Relaxed structures from a DFT study of the reaction SbH3(g) → SbH2* + H* (dissociative adsorption) at two neighbouring atoms of a step's edge (bare Si and bare Si) on otherwise H-covered Si(001)-2×1 with unrebonded SB steps

They can include metastable forms and reference structures, such as a clean host or a free molecule. Learned potentials proposed many of the starting structures, and made any amorphous part.

A slab (H101SbSi204, net moment 2 μB), relaxed in r2SCAN+rVV10 with the first 128 atoms held:
306
Lattice="15.3748 0 0 0 30.7495 0 0 0 25" pbc="T T F"
H 1.922 0.789 6
H 5.766 0.789 6
H 9.609 0.789 6
H 13.453 0.789 6
H 1.922 3.055 6
H 5.766 3.055 6
H 9.609 3.055 6
H 13.453 3.055 6
H 1.922 4.633 6
H 5.766 4.633 6
H 9.609 4.633 6
H 13.453 4.633 6
H 1.922 6.899 6
H 5.766 6.899 6
H 9.609 6.899 6
H 13.453 6.899 6
H 1.922 8.476 6
H 5.766 8.476 6
H 9.609 8.476 6
H 13.453 8.476 6
H 1.922 10.742 6
H 5.766 10.742 6
H 9.609 10.742 6
H 13.453 10.742 6
H 1.922 12.32 6
H 5.766 12.32 6
H 9.609 12.32 6
H 13.453 12.32 6
H 1.922 14.586 6
H 5.766 14.586 6
H 9.609 14.586 6
H 13.453 14.586 6
H 1.922 16.164 6
H 5.766 16.164 6
H 9.609 16.164 6
H 13.453 16.164 6
H 1.922 18.43 6
H 5.766 18.43 6
H 9.609 18.43 6
H 13.453 18.43 6
H 1.922 20.007 6
H 5.766 20.007 6
H 9.609 20.007 6
H 13.453 20.007 6
H 1.922 22.273 6
H 5.766 22.273 6
H 9.609 22.273 6
H 13.453 22.273 6
H 1.922 23.851 6
H 5.766 23.851 6
H 9.609 23.851 6
H 13.453 23.851 6
H 1.922 26.117 6
H 5.766 26.117 6
H 9.609 26.117 6
H 13.453 26.117 6
H 1.922 27.695 6
H 5.766 27.695 6
H 9.609 27.695 6
H 13.453 27.695 6
H 1.922 29.961 6
H 5.766 29.961 6
H 9.609 29.961 6
H 13.453 29.961 6
Si 1.922 1.922 6.968
Si 5.766 1.922 6.968
Si 9.609 1.922 6.968
Si 13.453 1.922 6.968
Si 1.922 5.766 6.968
Si 5.766 5.766 6.968
Si 9.609 5.766 6.968
Si 13.453 5.766 6.968
Si 1.922 9.609 6.968
Si 5.766 9.609 6.968
Si 9.609 9.609 6.968
Si 13.453 9.609 6.968
Si 1.922 13.453 6.968
Si 5.766 13.453 6.968
Si 9.609 13.453 6.968
Si 13.453 13.453 6.968
Si 1.922 17.297 6.968
Si 5.766 17.297 6.968
Si 9.609 17.297 6.968
Si 13.453 17.297 6.968
Si 1.922 21.14 6.968
Si 5.766 21.14 6.968
Si 9.609 21.14 6.968
Si 13.453 21.14 6.968
Si 1.922 24.984 6.968
Si 5.766 24.984 6.968
Si 9.609 24.984 6.968
Si 13.453 24.984 6.968
Si 1.922 28.828 6.968
Si 5.766 28.828 6.968
Si 9.609 28.828 6.968
Si 13.453 28.828 6.968
Si 0 1.922 8.327
Si 3.844 1.922 8.327
Si 7.687 1.922 8.327
Si 11.531 1.922 8.327
Si 0 5.766 8.327
Si 3.844 5.766 8.327
Si 7.687 5.766 8.327
Si 11.531 5.766 8.327
Si 0 9.609 8.327
Si 3.844 9.609 8.327
Si 7.687 9.609 8.327
Si 11.531 9.609 8.327
Si 0 13.453 8.327
Si 3.844 13.453 8.327
Si 7.687 13.453 8.327
Si 11.531 13.453 8.327
Si 0 17.297 8.327
Si 3.844 17.297 8.327
Si 7.687 17.297 8.327
Si 11.531 17.297 8.327
Si 0 21.14 8.327
Si 3.844 21.14 8.327
Si 7.687 21.14 8.327
Si 11.531 21.14 8.327
Si 0 24.984 8.327
Si 3.844 24.984 8.327
Si 7.687 24.984 8.327
Si 11.531 24.984 8.327
Si 0 28.828 8.327
Si 3.844 28.828 8.327
Si 7.687 28.828 8.327
Si 11.531 28.828 8.327
Si 0 0.002 9.624
Si 3.843 0.002 9.624
Si 7.687 0.001 9.624
Si 11.531 0.002 9.624
Si 0 7.685 9.624
Si 3.842 7.685 9.623
Si 7.688 7.686 9.625
Si 11.529 7.686 9.625
Si 0 3.843 9.745
Si 3.841 3.843 9.744
Si 7.688 3.843 9.745
Si 11.531 3.843 9.744
Si 3.862 11.514 9.716
Si 7.673 11.514 9.717
Si 11.544 11.514 9.718
Si 15.358 11.514 9.716
Si 3.864 15.372 9.685
Si 7.663 15.371 9.685
Si 11.555 15.372 9.684
Si 15.358 15.372 9.685
Si 3.878 19.218 9.682
Si 7.654 19.217 9.683
Si 11.565 19.218 9.683
Si 15.341 19.218 9.683
Si 3.864 23.065 9.686
Si 7.667 23.065 9.686
Si 11.552 23.065 9.686
Si 15.355 23.065 9.686
Si 3.861 26.923 9.714
Si 7.67 26.923 9.714
Si 11.548 26.923 9.714
Si 15.358 26.923 9.714
Si 1.922 0.02 10.932
Si 5.765 0.005 10.932
Si 9.609 0.02 10.932
Si 13.453 0.006 10.932
Si 1.921 7.666 10.932
Si 5.764 7.676 10.929
Si 9.609 7.67 10.937
Si 13.452 7.679 10.931
Si 1.924 15.328 10.994
Si 9.61 15.328 10.983
Si 1.922 19.218 10.954
Si 9.61 19.216 10.955
Si 1.922 23.109 10.995
Si 9.61 23.109 10.993
Si 5.763 3.839 11.147
Si 1.923 11.444 11.054
Si 9.607 11.444 11.062
Si 5.768 11.517 11.143
Si 13.451 11.516 11.14
Si 5.764 15.381 11.102
Si 13.455 15.386 11.099
Si 5.766 19.216 11.126
Si 13.453 19.217 11.126
Si 5.766 23.05 11.1
Si 13.453 23.051 11.1
Si 5.765 26.918 11.14
Si 13.453 26.919 11.14
Si 1.922 26.993 11.052
Si 9.609 26.993 11.051
Si 1.921 3.843 11.153
Si 9.611 3.841 11.151
Si 13.453 3.842 11.151
Si 1.925 13.383 12.335
Si 9.608 13.388 12.339
Si 1.923 17.286 12.269
Si 9.61 17.28 12.267
Si 1.922 21.15 12.268
Si 9.61 21.15 12.267
Si 1.922 25.054 12.334
Si 9.61 25.054 12.333
Si 1.922 1.83 12.416
Si 5.765 1.823 12.411
Si 9.609 1.83 12.416
Si 13.453 1.825 12.411
Si 1.92 5.855 12.416
Si 5.76 5.855 12.405
Si 9.612 5.852 12.413
Si 13.453 5.861 12.411
Si 1.921 9.487 12.4
Si 5.761 9.497 12.404
Si 9.607 9.489 12.413
Si 13.453 9.5 12.406
Si 1.922 28.949 12.399
Si 5.765 28.933 12.408
Si 9.609 28.948 12.399
Si 13.453 28.934 12.407
Si 5.768 13.474 12.508
Si 13.459 13.476 12.501
Si 5.766 17.291 12.524
Si 13.454 17.292 12.524
Si 5.766 21.141 12.522
Si 13.453 21.142 12.522
Si 5.766 24.955 12.496
Si 13.453 24.955 12.496
Si -0.001 1.21 13.629
Si 3.844 1.209 13.629
Si 7.687 1.21 13.628
Si 11.532 1.209 13.629
Si -0.001 6.476 13.629
Si 3.843 6.473 13.628
Si 7.683 6.457 13.619
Si 11.532 6.474 13.629
Si 0 8.887 13.624
Si 3.842 8.885 13.624
Si 7.678 8.864 13.615
Si 11.534 8.887 13.626
Si 0 29.548 13.624
Si 3.843 29.547 13.624
Si 7.688 29.548 13.624
Si 11.531 29.547 13.624
Si 11.46 13.538 13.739
Si 0.076 13.479 13.773
Si 3.773 13.478 13.775
Si 7.766 13.528 13.755
Si 0.112 17.297 13.763
Si 3.733 17.297 13.763
Si 7.8 17.306 13.759
Si 11.42 17.301 13.761
Si 0.111 21.139 13.761
Si 3.733 21.139 13.761
Si 7.799 21.146 13.76
Si 11.42 21.143 13.76
Si 0.071 24.957 13.769
Si 3.773 24.957 13.768
Si 7.759 24.961 13.767
Si 11.46 24.959 13.768
H 0.094 12.261 14.643
H 3.749 12.261 14.647
H 0.088 26.174 14.64
H 3.757 26.174 14.64
H 7.775 26.181 14.635
H 11.444 26.177 14.637
H 3.847 1.738 15.025
H 7.684 1.738 15.024
H 11.534 1.738 15.025
H 15.371 1.738 15.025
H 3.848 5.943 15.024
H 7.68 5.936 15.019
H 11.534 5.946 15.026
H 15.371 5.947 15.025
H 0.006 9.417 15.019
H 3.838 9.415 15.02
H 7.659 9.356 15.025
H 11.542 9.414 15.023
Si 0.717 15.388 14.999
Si 3.128 15.388 15
Si 8.406 15.403 15.008
Si 10.81 15.396 15.013
Si 0.719 19.219 14.98
Si 3.126 19.218 14.98
Si 8.407 19.227 14.978
Si 10.812 19.224 14.979
Si 0.717 23.049 14.996
Si 3.128 23.049 14.996
Si 8.404 23.055 14.996
Si 10.815 23.053 14.996
H 0.008 29.018 15.019
H 3.836 29.018 15.019
H 7.695 29.018 15.019
H 11.523 29.018 15.019
Sb 9.162 11.667 16.167
H 0.179 15.406 16.391
H 3.664 15.408 16.393
H 7.861 15.425 16.397
H 11.359 15.421 16.401
H 0.182 19.219 16.373
H 3.663 19.219 16.373
H 7.867 19.222 16.37
H 11.351 19.221 16.372
H 0.181 23.031 16.389
H 3.664 23.031 16.389
H 7.867 23.033 16.388
H 11.352 23.033 16.388
H 7.611 11.53 16.876
H 9.526 13.058 17.098
H 9.866 10.625 17.351

A slab (H101SbSi204, net moment 2 μB), relaxed in r2SCAN+rVV10 with the first 128 atoms held:
306
Lattice="15.3748 0 0 0 30.7495 0 0 0 25" pbc="T T F"
H 1.922 0.789 6
H 5.766 0.789 6
H 9.609 0.789 6
H 13.453 0.789 6
H 1.922 3.055 6
H 5.766 3.055 6
H 9.609 3.055 6
H 13.453 3.055 6
H 1.922 4.633 6
H 5.766 4.633 6
H 9.609 4.633 6
H 13.453 4.633 6
H 1.922 6.899 6
H 5.766 6.899 6
H 9.609 6.899 6
H 13.453 6.899 6
H 1.922 8.476 6
H 5.766 8.476 6
H 9.609 8.476 6
H 13.453 8.476 6
H 1.922 10.742 6
H 5.766 10.742 6
H 9.609 10.742 6
H 13.453 10.742 6
H 1.922 12.32 6
H 5.766 12.32 6
H 9.609 12.32 6
H 13.453 12.32 6
H 1.922 14.586 6
H 5.766 14.586 6
H 9.609 14.586 6
H 13.453 14.586 6
H 1.922 16.164 6
H 5.766 16.164 6
H 9.609 16.164 6
H 13.453 16.164 6
H 1.922 18.43 6
H 5.766 18.43 6
H 9.609 18.43 6
H 13.453 18.43 6
H 1.922 20.007 6
H 5.766 20.007 6
H 9.609 20.007 6
H 13.453 20.007 6
H 1.922 22.273 6
H 5.766 22.273 6
H 9.609 22.273 6
H 13.453 22.273 6
H 1.922 23.851 6
H 5.766 23.851 6
H 9.609 23.851 6
H 13.453 23.851 6
H 1.922 26.117 6
H 5.766 26.117 6
H 9.609 26.117 6
H 13.453 26.117 6
H 1.922 27.695 6
H 5.766 27.695 6
H 9.609 27.695 6
H 13.453 27.695 6
H 1.922 29.961 6
H 5.766 29.961 6
H 9.609 29.961 6
H 13.453 29.961 6
Si 1.922 1.922 6.968
Si 5.766 1.922 6.968
Si 9.609 1.922 6.968
Si 13.453 1.922 6.968
Si 1.922 5.766 6.968
Si 5.766 5.766 6.968
Si 9.609 5.766 6.968
Si 13.453 5.766 6.968
Si 1.922 9.609 6.968
Si 5.766 9.609 6.968
Si 9.609 9.609 6.968
Si 13.453 9.609 6.968
Si 1.922 13.453 6.968
Si 5.766 13.453 6.968
Si 9.609 13.453 6.968
Si 13.453 13.453 6.968
Si 1.922 17.297 6.968
Si 5.766 17.297 6.968
Si 9.609 17.297 6.968
Si 13.453 17.297 6.968
Si 1.922 21.14 6.968
Si 5.766 21.14 6.968
Si 9.609 21.14 6.968
Si 13.453 21.14 6.968
Si 1.922 24.984 6.968
Si 5.766 24.984 6.968
Si 9.609 24.984 6.968
Si 13.453 24.984 6.968
Si 1.922 28.828 6.968
Si 5.766 28.828 6.968
Si 9.609 28.828 6.968
Si 13.453 28.828 6.968
Si 0 1.922 8.327
Si 3.844 1.922 8.327
Si 7.687 1.922 8.327
Si 11.531 1.922 8.327
Si 0 5.766 8.327
Si 3.844 5.766 8.327
Si 7.687 5.766 8.327
Si 11.531 5.766 8.327
Si 0 9.609 8.327
Si 3.844 9.609 8.327
Si 7.687 9.609 8.327
Si 11.531 9.609 8.327
Si 0 13.453 8.327
Si 3.844 13.453 8.327
Si 7.687 13.453 8.327
Si 11.531 13.453 8.327
Si 0 17.297 8.327
Si 3.844 17.297 8.327
Si 7.687 17.297 8.327
Si 11.531 17.297 8.327
Si 0 21.14 8.327
Si 3.844 21.14 8.327
Si 7.687 21.14 8.327
Si 11.531 21.14 8.327
Si 0 24.984 8.327
Si 3.844 24.984 8.327
Si 7.687 24.984 8.327
Si 11.531 24.984 8.327
Si 0 28.828 8.327
Si 3.844 28.828 8.327
Si 7.687 28.828 8.327
Si 11.531 28.828 8.327
Si 0 0.002 9.624
Si 3.844 0.002 9.624
Si 7.687 0.002 9.624
Si 11.531 0.002 9.624
Si 0 7.686 9.624
Si 3.843 7.686 9.624
Si 7.688 7.686 9.625
Si 11.53 7.686 9.625
Si 0.001 3.844 9.745
Si 3.843 3.844 9.745
Si 7.688 3.844 9.745
Si 11.53 3.844 9.745
Si 3.86 11.514 9.714
Si 7.671 11.514 9.714
Si 11.548 11.514 9.714
Si 15.358 11.514 9.714
Si 3.863 15.372 9.685
Si 7.668 15.371 9.686
Si 11.551 15.371 9.687
Si 15.356 15.372 9.685
Si 3.878 19.218 9.682
Si 7.653 19.218 9.682
Si 11.565 19.218 9.682
Si 15.34 19.218 9.682
Si 3.864 23.065 9.687
Si 7.667 23.065 9.687
Si 11.551 23.065 9.687
Si 15.355 23.065 9.687
Si 3.861 26.923 9.714
Si 7.67 26.923 9.715
Si 11.548 26.923 9.715
Si 15.358 26.923 9.715
Si 1.922 0.021 10.932
Si 5.766 0.006 10.932
Si 9.609 0.021 10.932
Si 13.453 0.006 10.932
Si 1.922 7.667 10.932
Si 5.765 7.681 10.932
Si 9.609 7.668 10.934
Si 13.453 7.681 10.932
Si 1.922 15.328 10.994
Si 9.609 15.326 10.996
Si 1.922 19.218 10.953
Si 9.609 19.216 10.954
Si 1.922 23.109 10.994
Si 9.609 23.108 10.995
Si 1.922 11.443 11.052
Si 9.609 11.443 11.053
Si 5.765 11.519 11.139
Si 13.453 11.519 11.139
Si 5.764 15.388 11.097
Si 13.454 15.388 11.097
Si 5.766 19.218 11.125
Si 13.453 19.218 11.125
Si 5.766 23.051 11.1
Si 13.453 23.051 11.1
Si 5.766 26.919 11.14
Si 13.453 26.919 11.14
Si 1.922 26.994 11.052
Si 9.609 26.993 11.053
Si 1.922 3.844 11.154
Si 5.765 3.844 11.151
Si 9.609 3.844 11.153
Si 13.453 3.844 11.151
Si 1.922 13.382 12.334
Si 9.609 13.38 12.338
Si 1.922 17.287 12.268
Si 9.609 17.285 12.269
Si 1.922 21.15 12.268
Si 9.609 21.148 12.268
Si 1.922 25.054 12.334
Si 9.609 25.054 12.335
Si 1.922 1.831 12.416
Si 5.766 1.825 12.411
Si 9.609 1.831 12.416
Si 13.453 1.825 12.411
Si 1.922 5.856 12.416
Si 5.765 5.862 12.411
Si 9.609 5.856 12.417
Si 13.453 5.862 12.411
Si 1.922 9.488 12.399
Si 5.764 9.503 12.406
Si 9.609 9.489 12.403
Si 13.454 9.503 12.406
Si 1.922 28.949 12.399
Si 5.766 28.935 12.407
Si 9.609 28.949 12.399
Si 13.453 28.935 12.407
Si 5.763 13.485 12.49
Si 13.456 13.485 12.491
Si 5.767 17.294 12.522
Si 13.452 17.294 12.522
Si 5.766 21.142 12.522
Si 13.453 21.142 12.522
Si 5.766 24.955 12.496
Si 13.453 24.955 12.496
Si -0.001 1.21 13.629
Si 3.844 1.21 13.629
Si 7.687 1.21 13.628
Si 11.532 1.21 13.629
Si -0.001 6.478 13.629
Si 3.845 6.478 13.629
Si 7.686 6.477 13.629
Si 11.532 6.477 13.629
Si 0.001 8.889 13.624
Si 3.843 8.889 13.624
Si 7.685 8.888 13.623
Si 11.534 8.888 13.622
Si 0 29.548 13.624
Si 3.843 29.548 13.624
Si 7.688 29.548 13.624
Si 11.531 29.548 13.624
Si 0.071 13.481 13.768
Si 3.773 13.481 13.768
Si 7.752 13.48 13.766
Si 11.467 13.48 13.766
Si 0.111 17.297 13.761
Si 3.733 17.297 13.761
Si 7.799 17.291 13.763
Si 11.42 17.291 13.763
Si 0.111 21.139 13.761
Si 3.733 21.139 13.761
Si 7.799 21.136 13.761
Si 11.42 21.136 13.761
Si 0.071 24.956 13.768
Si 3.773 24.956 13.768
Si 7.758 24.955 13.769
Si 11.46 24.955 13.769
H 0.084 12.263 14.638
H 3.76 12.263 14.638
H 7.752 12.252 14.628
H 11.466 12.252 14.627
H 0.087 26.173 14.64
H 3.756 26.173 14.64
H 7.775 26.171 14.641
H 11.443 26.171 14.641
H 3.847 1.738 15.025
H 7.684 1.738 15.025
H 11.534 1.738 15.025
H 15.371 1.738 15.025
H 3.847 5.95 15.025
H 11.535 5.95 15.026
H 15.371 5.95 15.025
H 7.684 5.95 15.026
H 0.007 9.419 15.019
H 3.836 9.419 15.019
H 7.686 9.417 15.019
H 11.532 9.417 15.019
Si 0.716 15.388 14.996
Si 3.128 15.388 14.996
Si 8.403 15.381 15.004
Si 10.815 15.381 15.003
Si 0.718 19.218 14.979
Si 3.126 19.218 14.979
Si 8.406 19.214 14.979
Si 10.813 19.214 14.979
Si 0.716 23.049 14.996
Si 3.127 23.049 14.996
Si 8.404 23.047 14.996
Si 10.815 23.047 14.996
H 0.008 29.018 15.019
H 3.836 29.018 15.019
H 7.695 29.018 15.019
H 11.523 29.018 15.019
H 0.18 15.406 16.389
H 3.664 15.406 16.389
H 7.86 15.409 16.393
H 11.359 15.409 16.392
H 0.181 19.218 16.372
H 3.662 19.218 16.372
H 7.869 19.216 16.372
H 11.349 19.216 16.372
H 0.18 23.03 16.389
H 3.663 23.03 16.389
H 7.868 23.029 16.389
H 11.351 23.029 16.389
H 9.598 13.145 16.748
Sb 9.597 11.444 17.014

A slab (H101SbSi204), relaxed in r2SCAN+rVV10 with the first 128 atoms held:
306
Lattice="15.3748 0 0 0 30.7495 0 0 0 25" pbc="T T F"
H 1.922 0.789 6
H 5.766 0.789 6
H 9.609 0.789 6
H 13.453 0.789 6
H 1.922 3.055 6
H 5.766 3.055 6
H 9.609 3.055 6
H 13.453 3.055 6
H 1.922 4.633 6
H 5.766 4.633 6
H 9.609 4.633 6
H 13.453 4.633 6
H 1.922 6.899 6
H 5.766 6.899 6
H 9.609 6.899 6
H 13.453 6.899 6
H 1.922 8.476 6
H 5.766 8.476 6
H 9.609 8.476 6
H 13.453 8.476 6
H 1.922 10.742 6
H 5.766 10.742 6
H 9.609 10.742 6
H 13.453 10.742 6
H 1.922 12.32 6
H 5.766 12.32 6
H 9.609 12.32 6
H 13.453 12.32 6
H 1.922 14.586 6
H 5.766 14.586 6
H 9.609 14.586 6
H 13.453 14.586 6
H 1.922 16.164 6
H 5.766 16.164 6
H 9.609 16.164 6
H 13.453 16.164 6
H 1.922 18.43 6
H 5.766 18.43 6
H 9.609 18.43 6
H 13.453 18.43 6
H 1.922 20.007 6
H 5.766 20.007 6
H 9.609 20.007 6
H 13.453 20.007 6
H 1.922 22.273 6
H 5.766 22.273 6
H 9.609 22.273 6
H 13.453 22.273 6
H 1.922 23.851 6
H 5.766 23.851 6
H 9.609 23.851 6
H 13.453 23.851 6
H 1.922 26.117 6
H 5.766 26.117 6
H 9.609 26.117 6
H 13.453 26.117 6
H 1.922 27.695 6
H 5.766 27.695 6
H 9.609 27.695 6
H 13.453 27.695 6
H 1.922 29.961 6
H 5.766 29.961 6
H 9.609 29.961 6
H 13.453 29.961 6
Si 1.922 1.922 6.968
Si 5.766 1.922 6.968
Si 9.609 1.922 6.968
Si 13.453 1.922 6.968
Si 1.922 5.766 6.968
Si 5.766 5.766 6.968
Si 9.609 5.766 6.968
Si 13.453 5.766 6.968
Si 1.922 9.609 6.968
Si 5.766 9.609 6.968
Si 9.609 9.609 6.968
Si 13.453 9.609 6.968
Si 1.922 13.453 6.968
Si 5.766 13.453 6.968
Si 9.609 13.453 6.968
Si 13.453 13.453 6.968
Si 1.922 17.297 6.968
Si 5.766 17.297 6.968
Si 9.609 17.297 6.968
Si 13.453 17.297 6.968
Si 1.922 21.14 6.968
Si 5.766 21.14 6.968
Si 9.609 21.14 6.968
Si 13.453 21.14 6.968
Si 1.922 24.984 6.968
Si 5.766 24.984 6.968
Si 9.609 24.984 6.968
Si 13.453 24.984 6.968
Si 1.922 28.828 6.968
Si 5.766 28.828 6.968
Si 9.609 28.828 6.968
Si 13.453 28.828 6.968
Si 0 1.922 8.327
Si 3.844 1.922 8.327
Si 7.687 1.922 8.327
Si 11.531 1.922 8.327
Si 0 5.766 8.327
Si 3.844 5.766 8.327
Si 7.687 5.766 8.327
Si 11.531 5.766 8.327
Si 0 9.609 8.327
Si 3.844 9.609 8.327
Si 7.687 9.609 8.327
Si 11.531 9.609 8.327
Si 0 13.453 8.327
Si 3.844 13.453 8.327
Si 7.687 13.453 8.327
Si 11.531 13.453 8.327
Si 0 17.297 8.327
Si 3.844 17.297 8.327
Si 7.687 17.297 8.327
Si 11.531 17.297 8.327
Si 0 21.14 8.327
Si 3.844 21.14 8.327
Si 7.687 21.14 8.327
Si 11.531 21.14 8.327
Si 0 24.984 8.327
Si 3.844 24.984 8.327
Si 7.687 24.984 8.327
Si 11.531 24.984 8.327
Si 0 28.828 8.327
Si 3.844 28.828 8.327
Si 7.687 28.828 8.327
Si 11.531 28.828 8.327
Si 0.001 0.001 9.624
Si 3.844 0.002 9.624
Si 7.687 0.001 9.624
Si 11.531 0.001 9.624
Si 0.007 7.684 9.62
Si 3.847 7.686 9.625
Si 7.689 7.686 9.624
Si 11.532 7.685 9.624
Si 0.006 3.841 9.74
Si 3.844 3.843 9.744
Si 7.685 3.841 9.741
Si 11.531 3.842 9.743
Si 3.863 11.514 9.718
Si 7.677 11.514 9.722
Si 11.546 11.513 9.72
Si 15.355 11.514 9.719
Si 3.861 15.372 9.686
Si 7.669 15.371 9.689
Si 11.547 15.369 9.692
Si 15.347 15.37 9.692
Si 3.877 19.219 9.682
Si 7.649 19.221 9.679
Si 11.565 19.22 9.68
Si 15.342 19.221 9.679
Si 3.863 23.066 9.686
Si 7.666 23.066 9.685
Si 11.551 23.066 9.686
Si 15.355 23.066 9.686
Si 3.86 26.924 9.714
Si 7.669 26.924 9.713
Si 11.548 26.924 9.714
Si 15.358 26.924 9.714
Si 1.922 0.02 10.932
Si 5.766 0.006 10.932
Si 9.609 0.018 10.932
Si 13.453 0.003 10.932
Si 1.926 7.666 10.933
Si 5.769 7.682 10.934
Si 9.61 7.662 10.932
Si 13.461 7.669 10.922
Si 9.605 19.227 10.944
Si 1.918 15.327 10.995
Si 9.608 15.321 11.006
Si 1.921 19.219 10.953
Si 1.921 23.11 10.994
Si 9.608 23.114 10.991
Si 9.608 26.996 11.049
Si 9.605 3.832 11.143
Si 13.46 3.83 11.139
Si 1.921 11.443 11.055
Si 9.615 11.441 11.073
Si 5.769 11.522 11.146
Si 13.448 11.515 11.15
Si 5.763 15.392 11.097
Si 13.444 15.376 11.113
Si 5.764 19.222 11.125
Si 13.456 19.224 11.118
Si 5.764 23.054 11.098
Si 13.453 23.055 11.098
Si 5.765 26.92 11.139
Si 13.453 26.92 11.139
Si 1.922 26.994 11.052
Si 1.924 3.842 11.152
Si 5.766 3.842 11.15
Si 1.917 13.383 12.337
Si 1.92 17.287 12.268
Si 9.604 17.3 12.257
Si 1.921 21.151 12.267
Si 9.607 21.158 12.264
Si 1.921 25.055 12.334
Si 9.607 25.059 12.33
Si 1.922 1.83 12.416
Si 5.766 1.825 12.411
Si 9.609 1.827 12.415
Si 13.455 1.821 12.41
Si 9.601 5.839 12.4
Si 13.469 5.842 12.391
Si 1.927 5.854 12.415
Si 5.767 5.86 12.41
Si 1.925 9.486 12.402
Si 5.772 9.502 12.411
Si 9.618 9.474 12.414
Si 13.463 9.485 12.399
Si 9.606 13.379 12.367
Si 1.922 28.949 12.399
Si 5.765 28.935 12.407
Si 9.609 28.948 12.4
Si 13.453 28.933 12.408
Si 5.764 13.493 12.496
Si 13.438 13.469 12.526
Si 5.765 17.3 12.522
Si 13.455 17.305 12.513
Si 5.764 21.148 12.521
Si 13.452 21.148 12.52
Si 5.763 24.959 12.494
Si 13.452 24.959 12.495
Si 0 1.209 13.629
Si 3.845 1.21 13.629
Si 7.687 1.209 13.628
Si 11.532 1.21 13.627
Si 11.539 6.417 13.596
Si 0.002 6.468 13.625
Si 3.848 6.476 13.629
Si 7.69 6.467 13.628
Si 11.55 8.811 13.591
Si 0.004 8.879 13.624
Si 3.848 8.887 13.625
Si 7.692 8.879 13.632
Si 0.001 29.547 13.624
Si 3.843 29.548 13.624
Si 7.688 29.547 13.624
Si 11.531 29.548 13.623
Si 11.421 17.367 13.735
Si 0.069 13.477 13.779
Si 3.77 13.484 13.768
Si 7.745 13.495 13.788
Si 11.444 13.526 13.814
Si 0.108 17.301 13.76
Si 3.731 17.3 13.761
Si 7.799 17.311 13.759
Si 0.11 21.142 13.76
Si 3.732 21.142 13.761
Si 7.797 21.151 13.758
Si 11.418 21.172 13.756
Si 0.07 24.959 13.768
Si 3.771 24.959 13.768
Si 7.756 24.966 13.765
Si 11.458 24.978 13.765
H 3.758 12.267 14.64
H 0.088 26.177 14.639
H 3.754 26.177 14.639
H 7.773 26.186 14.632
H 11.442 26.206 14.62
H 0.098 12.263 14.654
H 7.718 12.282 14.662
H 3.847 1.738 15.025
H 7.685 1.738 15.025
H 11.535 1.74 15.023
H 15.371 1.738 15.025
H 3.85 5.946 15.025
H 7.69 5.933 15.022
H 11.543 5.905 14.998
H 15.369 5.935 15.02
H 11.591 9.248 15.015
H 0.001 9.409 15.02
H 3.839 9.415 15.021
H 7.695 9.404 15.029
Si 0.712 15.391 14.998
Si 3.124 15.391 14.997
Si 8.415 15.409 15
Si 10.826 15.477 14.962
Si 0.717 19.221 14.978
Si 3.124 19.221 14.979
Si 8.405 19.234 14.977
Si 10.81 19.262 14.974
Si 0.715 23.052 14.995
Si 3.126 23.052 14.996
Si 8.402 23.062 14.994
Si 10.813 23.077 14.995
H 0.009 29.017 15.019
H 3.836 29.018 15.019
H 7.695 29.018 15.019
H 11.523 29.02 15.019
H 9.9 11.125 15.28
Sb 11.302 11.911 15.869
H 11.387 15.49 16.345
H 0.177 15.412 16.391
H 3.66 15.409 16.39
H 7.89 15.44 16.396
H 0.18 19.221 16.372
H 3.661 19.221 16.372
H 7.867 19.233 16.37
H 11.355 19.24 16.364
H 0.179 23.033 16.388
H 3.662 23.033 16.389
H 7.865 23.041 16.387
H 11.351 23.047 16.387
H 10.316 13.077 16.661
